Calculated properties

At the DFT-HSE06 level, iron mononitride (space group F-43m) shows a calculated band gap of 1.56 eV. At the DFT-r2SCAN level, AcSeBr (space group P21/c) shows a calculated band gap of 3.34 eV. At the DFT-r2SCAN level, Ni4ScNd (space group F-43m) (remark: 4f levels left out) shows a calculated band gap of 0.00 eV. At the r²SCAN+rVV10 level, AuI2Br (space group P-421m) (no spin) shows a calculated band gap of 0.83 eV.